{"formula": "amorphous In-Ga oxide (In:Ga = 3:1)", "case": "H atom (neighbours Ga at 1.76 Å (which has 4 O), In at 1.86 Å (4 O); nearest O at 2.58 and 2.61 Å) at an O vacancy holding one H (charge +1; as H on metal; the missing O was bonded to 1 In and 2 Ga; nearest metals Ga at 2.1 Å, In at 2.3 Å, Ga at 2.7 Å, Ga at 3.3 Å and In at 3.5 Å)", "xc": "DFT (r2SCAN)", "remark": "such values missed their lab check, which had only other elements; a learned potential made the glass", "²H quadrupolar coupling constant (C_Q) [MHz]": 0.045, "electric field gradient asymmetry parameter": 0.81}
{"formula": "the gas-phase dissociative electron attachment e⁻ + CrOCl3 → CrOCl2⁻ + Cl", "xc": "r2SCAN-D4//ωB97X-D3(BJ)", "remark": "not checked against measurements", "thermochemical threshold at 0 K [eV]": 0.14}
{"formula": "intermediate 1 in the scission of the Si-Ge bond of SiGe (cluster model Si(GeH₃)₂(OH)-GeH₃) by the OH⁻ anion in an aqueous medium", "case": "3 further explicit waters, etchant at 1 mol/L, associative path; at this point: adduct", "xc": "B3LYP-D4/C-PCM", "length of the Si–Ge bond to the leaving group [angstrom]": 2.588}
{"formula": "PF adsorbed on Al/Co-terminated CoAl(110)", "xc": "RPBE//rev-vdW-DF2", "remark": "the same calculation in rev-vdW-DF2 missed its lab check", "E_form (ref. HF(g), PH₃(g), H₂(g)) [eV]": -1.41}